Task: estimate the r2SCAN result for Na$_3$Cr$_3$TiS$_8$ in R$\bar{3}$m.
Answer: hole effective mass in the ab plane 1.1 m_0 and m$_h$* along c 22 m_0